compound & space group & case & method & magnetic moment per atom [μ_B/atom] \\
\hline
CoCu & P2/m, no. 10 & (001) surface plane, 18.2 Å slab & PBE & 0.8 \\